Computed values

Crystal	System	Method	Remark	N-H bond distance [angstrom]	N-Si bond distance [angstrom]	Length of the N-Ga bond to the adsorbed species [angstrom]
a-Si3N4 with 4.3 NH2 sites and 4.3 NH sites per nm² of surface	surface N atom (bonded to 2 H and Si, and to Ga of the adsorbate; 0.8 Å below the adsorbate-free surface's top heavy atom) beside intact adsorbed GaEt3, adsorbed at a surface density of 0.86 × 10¹⁴ per cm²	r2SCAN+rVV10	one small patch, and a learned potential made the glass; the surface is metastable, as it has a lower form	1.02	1.80	2.15